[DFT-r2SCAN] CaScPt2 [P4/mmm]: Drude plasma frequency = 6.3 eV, root-mean-square Fermi velocity = 0.81 ×10⁶ m/s, ω_log = 10 meV, ħω̄_2 = 15 meV, λ⟨ω²⟩ = 55 meV², median phonon energy weighted by α²F(ω)/ω = 8.5 meV